## 6H-ZnS, V_S, 2b site (1/3, 2/3, 0.29), under the growth conditions most favorable for the defect
r²SCAN with HSE06 band edges results
defect formation energy at the valence band maximum (q = +2): -1.20 eV
defect formation energy at the valence band maximum (q = +1): 0.84 eV
defect formation energy at the valence band maximum (q = 0): 2.03 eV
defect formation energy at the valence band maximum (q = -1): 4.99 eV
defect formation energy at the valence band maximum (q = -2): 7.99 eV

## MgGe2O5 (space group P-1), Mg on Ge's site, site 1b at 0 0 0.5, in the growth that favours it most
r²SCAN with HSE06 band edges results
defect formation energy at the valence band maximum (q = +1): 3.60 eV
defect formation energy at the valence band maximum (q = -1): 4.94 eV
defect formation energy at the valence band maximum (q = -2): 6.58 eV

## LiMg2InSe4 (space group Pmn21), Zn_In, under the most favorable growth conditions for the defect
r²SCAN+rVV10 with HSE06 band edges results
remark: further charges may be stable
defect formation energy at the valence band maximum (q = +1): 1.26 eV
defect formation energy at the valence band maximum (q = 0): 1.11 eV
defect formation energy at the valence band maximum (q = -1): 2.02 eV

## NbS3 (space group P21/c), As on S's site, site 4e at 0.13 0.07 0.92, in the growth that favours it most
r²SCAN+rVV10 with HSE06 band edges results
defect formation energy at the valence band maximum (q = +1): 0.26 eV
defect formation energy at the valence band maximum (q = 0): 0.82 eV
defect formation energy at the valence band maximum (q = -1): 1.80 eV